Simulation summary

According to DD-RSH-CAM, an O interstitial in rock salt PbSe has a shortest O–Se separation, defect charge 0 of 1.77 angstrom and a shortest O–Pb separation, defect charge -2 of 2.29 angstrom.